crystal, space group, case, method, remark, result
MgAl2O4 spinel, "Fd-3m, cubic", Mo_Al defect, r2SCAN, -, "shortest Mo–O separation, defect charge +1 2.02 Å; off-centre displacement of the Mo atom at charge +1 0.00 Å; shortest Mo–O separation, defect charge 0 2.10 Å; off-centre displacement of the Mo atom at charge 0 0.00 Å; shortest Mo–O separation, defect charge -1 2.13 Å; off-centre displacement of the Mo atom at charge -1 0.00 Å"
cubic SrTiO3, Pm-3m, interstitial Mo, HSE06, -, "shortest Mo–O separation, defect charge +6 1.75 Å; shortest Mo–O separation, defect charge +5 1.83 Å; shortest Mo–O separation, defect charge +4 1.91 Å; shortest Mo–O separation, defect charge +2 2.04 Å; shortest Mo–O separation, defect charge +1 2.09 Å"
monoclinic HfO2, P21/c, interstitial Mo, r2SCAN, this charge state isn't settled, "shortest Mo–O separation, defect charge +4 1.98 Å"
zircon-type HfSiO4, -, Mo_Hf defect, HSE06, -, "shortest Mo–O separation, defect charge -1 2.10 Å; off-centre displacement of the Mo atom at charge -1 0.33 Å; shortest Mo–O separation, defect charge -4 2.15 Å; off-centre displacement of the Mo atom at charge -4 0.61 Å"
ferroelectric LiNbO3, R3c, Mo on Nb's site, HSE06, -, "shortest Mo–O separation, defect charge -2 2.05 Å; off-centre displacement of the Mo atom at charge -2 0.16 Å"
Pb2ZrTiO6, "R3m, rhombohedral", Mo_Ti defect, r2SCAN, -, "shortest Mo–O separation, defect charge +2 1.84 Å; off-centre displacement of the Mo atom at charge +2 0.02 Å; shortest Mo–O separation, defect charge +1 1.80 Å; off-centre displacement of the Mo atom at charge +1 0.05 Å; shortest Mo–O separation, defect charge 0 1.96 Å; off-centre displacement of the Mo atom at charge 0 0.06 Å"
polar orthorhombic ZrO2, -, Mo_Zr defect, r2SCAN, -, "shortest Mo–O separation, defect charge -1 2.07 Å; off-centre displacement of the Mo atom at charge -1 0.26 Å; shortest Mo–O separation, defect charge -2 2.08 Å; off-centre displacement of the Mo atom at charge -2 0.47 Å; shortest Mo–O separation, defect charge -3 2.07 Å; off-centre displacement of the Mo atom at charge -3 0.65 Å"
ferroelectric LiTaO3, "R3c, rhombohedral", Mo_Li defect, DD-RSH-CAM, -, "shortest Mo–O separation, defect charge +5 1.79 Å; off-centre displacement of the Mo atom at charge +5 0.14 Å; shortest Mo–O separation, defect charge +4 1.79 Å; off-centre displacement of the Mo atom at charge +4 0.18 Å; shortest Mo–O separation, defect charge +3 1.94 Å; off-centre displacement of the Mo atom at charge +3 0.18 Å"